Computed values

1. CePtGa2 (space group Cmcm), (010) surface: RPBE non-dissociative N2 adsorption energy with the RPBE functional -0.20 eV
2. PbNbS2 (space group P-3m1, trigonal): r²SCAN V/N 22 Å³ per atom